Computed values

compound & space group & case & theory & result \\
\hline
Cd$_2$RhYZn$_2$ & Imm2 & - & PET-OMat-S (machine-learned potential) & V/N 18.5 Å³/atom \\
TiAl3-type InPd$_3$ & - & tungsten incorporated on the indium sublattice (WIn), 1 in 8 & r2SCAN-L & mean density of states in a window of roughly ±0.4 eV centred on E$_F$ 0.495 states/eV per atom \\
ordered Cd$_{0.25}$Zn$_{0.75}$Te & Cm & (010) facet, 6.5 Å film & PBEsol & E$_{vac}$ − E$_{CBM}$ 3.72 eV \\
C$_3$HfTi$_5$ & C2/m & - & mBEEF & mean density of states in a window of roughly ±0.4 eV centred on E$_F$ 0.627 states/eV per atom \\
C$_3$Nb$_2$Ti & C2/m & neutral carbon-site vacancy (VC) (site 1 of 2), 36-atom cell, from the pure elements & r²SCAN & energy of formation 0.35 eV \\
C$_2$Fe$_7$In & Fm-3m & - & SevenNet-l3i5 (machine-learned potential) & isotropic shear modulus μ (Hill approximation) 74.98 GPa; Young's modulus (Voigt–Reuss–Hill average) 204.5 GPa; C11 388.5 GPa; C12 181.1 GPa; C44 60.21 GPa; highest phonon frequency at q = 0 for the cell used in the calculation 648.1 cm⁻¹ \\
Co$_4$Ti$_5$W & P4/mmm & (110) facet, 8.5 Å film & PBEsol & surface formation energy 2.25 J/m² \\
AgCu$_9$ & P4/mmm & (110) facet, 7.3 Å film & vdW-DF2 & mean density of states in a window of roughly ±0.2 eV centred on E$_F$ 0.309 states/eV per atom \\